Simulation summary

## amorphous In-Ga-Zn oxide (In:Ga:Zn = 3:1:1), O atom (bonded to 2 In and 1 Zn; 3.28 Å from the defect) at an O vacancy holding one H (charge +1; as H on metal; the missing O was bonded to 2 In and 2 Zn; nearest metals Zn at 1.9 Å, Zn at 1.9 Å, In at 2.1 Å, In at 2.5 Å and Zn at 3.7 Å)
LAK on r²SCAN geometries results
remark: such values missed their lab check; a learned potential made the glass
NQCC C_Q for ¹⁷O: 3.25 MHz

## a-In–Ga–Zn–O with cation ratio In:Ga:Zn = 2:1:2, O atom (bonded to 1 In, 1 Ga and 2 Zn; 3.41 Å from the defect) at an O vacancy (charge 0; the missing O was bonded to 2 In and 1 Zn; nearest metals In at 1.9 Å, Zn at 2.3 Å, Zn at 2.6 Å, In at 2.7 Å and Zn at 3.2 Å)
HSE06 on r²SCAN geometries results
remark: such values missed their lab check; a learned potential made the glass; it may ionize in a larger cell
NQCC C_Q for ¹⁷O: 1.50 MHz